DFT results

| Crystal | Space group | Case | Functional | Density of states within about 0.2 eV of the Fermi level [states/eV per atom] |
|---|---|---|---|---|
| MgHf2B6 | P6/mmm, hexagonal | cell parameters taken from MgNb2B6 | HLE17 | 0.152 |